Computed values

Task: estimate the DFT (r2SCAN) result for TaLaN2 (R-3m, No. 166).
Answer: lightness in the CIE L*a*b* color space 86, a* value -5, CIELAB b* (+ yellow, − blue) 37 and CIE 1976 a,b chroma 37

Q: What does hybrid DFT (HSE06) give for In2FeSbO7 (Imma, No. 74)?
A: The calculated smallest valence-to-conduction band separation at the same k-point is 2.10 eV and the calculated electronic band gap E_g with SOC included is 1.96 eV.